First-principles data

Crystal; Symmetry; Case; Functional; Remark; Result
In2AlSb3; Pmmn; (100) surface, 7.5 Å film; HSE06 hybrid DFT; -; electronic density of states near the Fermi level (within about 0.2 eV) 0.326 states/eV per atom
AuBaGa2; R-3m; (11-20) surface, 4.4 Å thin film; TM; -; electronic density of states near the Fermi level (within about 0.2 eV) 1.058 states/eV per atom
Co2Ni2Pt; -; thin (110)-oriented layer, thickness ≈ 7 Å, indices referred to the ordered cell, Pd substituted for the outermost Pt; HSE06 hybrid DFT; doubtful: the cells may be in different spin or electronic states, so their differences needn't come from the stated change; "electronic density of states near the Fermi level (within about 0.2 eV) 0.194 states/eV per atom; spin polarization near the Fermi level 3.03 %; maximum site-projected spin moment 2.256 μ_B"
Al3Ga2Zn2; C2/m; (100) surface, 11.4 Å thin film; HSE06 hybrid DFT; -; electronic density of states near the Fermi level (within about 0.2 eV) 0.307 states/eV per atom
Sr5Ga2; C2/c; (001) surface, 4.0 Å film; r2SCAN meta-GGA; -; electronic density of states near the Fermi level (within about 0.2 eV) 1.470 states/eV per atom
Cu3Ni; P-6m2; (11-20) surface, 6.2 Å thin film; r2SCAN meta-GGA; -; "electronic density of states near the Fermi level (within about 0.2 eV) 0.525 states/eV per atom; spin polarization near the Fermi level -35.88 %; maximum site-projected spin moment 0.755 μ_B"
AlFe2; -; thin (0001)-oriented layer, slab thickness ca. 10 Å, Miller indices {111} in the underlying cubic lattice, Co substitution at the outermost Fe positions; HSE06 hybrid DFT; -; "electronic density of states near the Fermi level (within about 0.2 eV) 0.309 states/eV per atom; spin polarization near the Fermi level 1.86 %; maximum site-projected spin moment 2.955 μ_B"
FeInZr2; -; thin (110)-oriented layer, thickness ≈ 9 Å, indices referred to the ordered cell, Al substituted for the outermost In; HSE06 hybrid DFT; -; electronic density of states near the Fermi level (within about 0.2 eV) 0.434 states/eV per atom
rock-salt ThC; Fm-3m; (001) surface, 5.3 Å film; DFT (PBEsol); -; electronic density of states near the Fermi level (within about 0.2 eV) 0.281 states/eV per atom
CoPt; -; thin (10-10)-oriented layer, thickness ≈ 9 Å, Ni substituted for the outermost Pt; DFT (PBEsol); -; "electronic density of states near the Fermi level (within about 0.2 eV) 1.123 states/eV per atom; spin polarization near the Fermi level -56.57 %; maximum site-projected spin moment 1.948 μ_B"
PtPd3Au2; P4/mmm; (101) surface, 13.6 Å film; DFT (PBEsol); -; electronic density of states near the Fermi level (within about 0.2 eV) 1.315 states/eV per atom
Hf2TaC2N; P3m1; (11-20) surface, 8.0 Å film; DFT (PBEsol); -; electronic density of states near the Fermi level (within about 0.2 eV) 0.380 states/eV per atom
HfPdSb; Pnma; (010) surface, 6.5 Å thin film; BLYP; -; electronic density of states near the Fermi level (within about 0.2 eV) 0.471 states/eV per atom
Pd2SSeTe2; P21; (100) surface, 18.3 Å thin film; DFT (PBEsol); -; electronic density of states near the Fermi level (within about 0.2 eV) 0.334 states/eV per atom
BW3; Cmcm; (010) surface, 9.2 Å thin film; DFT (PBEsol); -; electronic density of states near the Fermi level (within about 0.2 eV) 0.613 states/eV per atom
CoFeGaRh; F-43m; -; r2SCAN meta-GGA; -; "electronic density of states near the Fermi level (within about 0.2 eV) 0.203 states/eV per atom; ⟨vF⟩ 7.754 10⁵ m/s; spin polarization near the Fermi level 83.39 %; maximum site-projected spin moment 3.219 μ_B"
Pt (platinum); I4/mmm; (110) surface, 16.6 Å thin film; DFT-LDA; -; electronic density of states near the Fermi level (within about 0.2 eV) 1.223 states/eV per atom
As2NNi2Sr2; C2/m; (010) surface, 4.0 Å thin film; r2SCAN meta-GGA; -; electronic density of states near the Fermi level (within about 0.2 eV) 0.567 states/eV per atom
Mo5NbW4; P4/mmm; (101) surface, 9.3 Å thin film; DFT (PBEsol); -; electronic density of states near the Fermi level (within about 0.2 eV) 0.837 states/eV per atom
TiNbNi; Ima2; (010) surface, 9.1 Å film; r2SCAN meta-GGA; -; electronic density of states near the Fermi level (within about 0.2 eV) 1.155 states/eV per atom
Co2LaP2; P4/nmm; (100) surface, 4.0 Å thin film; r²SCAN+rVV10; doubtful; "electronic density of states near the Fermi level (within about 0.2 eV) 0.515 states/eV per atom; spin polarization near the Fermi level -7.06 %; maximum site-projected spin moment 1.541 μ_B"
LaNiCuSi2; -; (100) film, about 8 Å thick (on the ordered crystal's own axes), with Zn for the outermost Cu; SOGGA; -; electronic density of states near the Fermi level (within about 0.2 eV) 0.524 states/eV per atom
Al4Ni3Rh; P4/mmm; -; r2SCAN meta-GGA; -; electronic density of states near the Fermi level (within about 0.2 eV) 0.361 states/eV per atom
AsHfRh; P-62m; -; DFT (PBEsol); -; "electronic density of states near the Fermi level (within about 0.2 eV) 0.397 states/eV per atom; polycrystalline shear modulus in the Voigt-Reuss-Hill approximation 70.35 GPa; E_VRH 188.5 GPa; elastic modulus C11 270.5 GPa; elastic modulus C12 154.1 GPa; elastic modulus C13 159.6 GPa"
As8Pd3Rh; R-3; (0001) surface, 6.9 Å thin film; r2SCAN meta-GGA; doubtful: the cells may differ in a second way, such as a distortion that only some of them made, so their differences needn't come from the stated change; electronic density of states near the Fermi level (within about 0.2 eV) 0.465 states/eV per atom
Rh2V; -; thin (100)-oriented layer, thickness ≈ 10 Å; r2SCAN meta-GGA; -; electronic density of states near the Fermi level (within about 0.2 eV) 0.927 states/eV per atom
CaNiSi2; Cmcm; -; DFT-LDA; -; electronic density of states near the Fermi level (within about 0.2 eV) 0.414 states/eV per atom
hexagonal C40 titanium disilicide; -; (0001) surface, 10.9 Å thin film; HSE03; -; electronic density of states near the Fermi level (within about 0.2 eV) 0.347 states/eV per atom
CuGaZr4; P4/mcc; (101) surface, 6.1 Å thin film; HSEsol; -; electronic density of states near the Fermi level (within about 0.2 eV) 0.831 states/eV per atom
Al2Cu4Sr3; C2/m; -; DFT (PBEsol); -; "electronic density of states near the Fermi level (within about 0.2 eV) 0.543 states/eV per atom; polycrystalline shear modulus in the Voigt-Reuss-Hill approximation 24.84 GPa; E_VRH 63.98 GPa; Voigt-Reuss-Hill Poisson ratio ν_VRH 0.288; aggregate compressional wave velocity VP 4.176 km s⁻¹; transverse elastic wave velocity in the polycrystal 2.279 km s⁻¹"
Mo3V3W2; Immm; (010) surface, 8.7 Å thin film; r2SCAN meta-GGA; -; electronic density of states near the Fermi level (within about 0.2 eV) 0.690 states/eV per atom
Zr3CoNi2Al3; -; (10-10) film, about 12 Å thick (on the ordered crystal's own axes), with Fe for the outermost Ni; r2SCAN meta-GGA; doubtful; "electronic density of states near the Fermi level (within about 0.2 eV) 0.672 states/eV per atom; spin polarization near the Fermi level 5.53 %; maximum site-projected spin moment 1.690 μ_B"